Calculated properties

formula & symmetry & system & functional & remark & result \\
\hline
C & Fd-3m & F on C's site, charge +1, no free-carrier scattering, 1e20 defects/cm³ & HSE06 (partly with r²SCAN force constants) + T-matrix and Boltzmann transport & the same calculation in r2SCAN missed its lab check on dopants that give free carriers; from a small supercell, whose images affect the defect strongly & lattice thermal conductivity at 300 K (free paths limited by boundaries to 20 nm) 63.6 W/(m K); lattice thermal conductivity at 300 K (free paths limited by boundaries to 100 nm) 168 W/(m K); lattice thermal conductivity at 300 K (free paths limited by boundaries to 1000 nm) 319 W/(m K) \\
β-SiC & - & hydrogen-vacancy pair (H$_\text{i}$–V$_\text{Si}$), 3C polytype, charge -1, spin 1, about C3v symmetry, nucleus: Si with 4 C at 1.83 to 1.91 Å, 1.83 Å from the atom with the most spin, mean of 6 alike & HSE06 & - & net spin on the atom (in its Voronoi cell) 0.009 electrons; net s spin on the atom (in its PAW sphere) -0.002 electrons; net p spin on the atom (in its PAW sphere) -0.005 electrons; net d spin on the atom (in its PAW sphere) 0.009 electrons \\
W(110) (clean surface) & - & reaction HfI4 → HfI3* + I* at a full inhibitor layer of acetic acid (bound by AcOH → C2H3O2* + ½ H2; 7.4 per nm²), simulation cell cross-section 1.48 nm² & rev-vdW-DF2//r²SCAN+rVV10 & not checked against measurements; from a constrained structure, not a true saddle & transition-state energy (relative to the separated reactants) 3.90 eV; activation barrier (from the adsorbed state) 4.34 eV; shift of the transition-state energy by the inhibitor (inhibited less uninhibited surface, each at its best site) 8.60 eV \\
MoO$_2$ClBr → MoOClBr + O (gas phase) & - & - & ωB97M-V//ωB97X-D3(BJ) & not checked against measurements; unsure, as CCSD(T) disagrees & bond dissociation energy at 0 K 5.73 eV \\